{"compound": "VTa3O6", "space_group": "P63/mcm, No. 193", "method": "DFT (PBE)", "E_form [eV/atom]": -2.3}
{"compound": "Na2HfO6H6", "space_group": "R-3, No. 148", "system": "orbitals: H Hf Na O", "method": "r2SCAN+rVV10", "exfoliation energy [meV/Å²]": 32.2, "relative H-s weight at the valence band edge of the isolated layer [%]": 0.0, "relative Hf-s weight at the valence band edge of the isolated layer [%]": 0.0, "proportion of hafnium d states at the valence-band edge of an isolated monolayer [%]": 0.0, "relative Na-s weight at the valence band edge of the isolated layer [%]": 0.0, "relative O-s weight at the valence band edge of the isolated layer [%]": 0.0}
{"compound": "FeNa2IO6", "space_group": "P21/c, No. 14", "system": "transition: Néel", "method": "r2SCAN linear response", "paramagnetic Curie temperature θ_p from linear-response theory [K]": -320}
{"compound": "barium carbonate", "space_group": "I41, No. 80", "experiment": "BaCO3 (Pnma): formation enthalpy -1216 kJ/mol (298 K)", "method": "HSE06 hybrid DFT", "E_form [eV/atom]": -2.2}
{"compound": "TlMnF4", "space_group": "C2/c", "experiment": "TlMnF4 (phase not stated): ordered moment 3.13 μB (for Mn, 1.34 K, neutron powder diffraction)", "method": "r2SCAN+U+rVV10", "remark": "the magnetic order is undecided", "maximum on-site magnetic moment [Bohr magnetons]": 3.29, "μ_0M [T]": 0.53, "energy gain of the FM state over the most stable alternative spin configuration [meV per magnetic atom]": 0.0}
{"compound": "MnSrSiTe4", "space_group": "I-4, No. 82", "method": "the learned potential PET-OMATPES, at its own relaxed structure and not DFT's", "equilibrium volume predicted by a machine-learned interatomic potential [Å³/atom]": 33.90, "MLFF-predicted E_form after MLFF relaxation [eV/atom]": -0.802, "formation energy with respect to competing phases, with relaxations and energies from the same ML interatomic potential [meV/atom]": 22}
{"compound": "PtZrLi2", "space_group": "F-43m, No. 216", "method": "DFT (PBE)", "net magnetic moment μ [μB/atom]": 0.0}
{"compound": "BiMnO5As", "space_group": "P-1, No. 2", "method": "r2SCAN+rVV10", "net magnetic moment μ [μB/atom]": 0.0}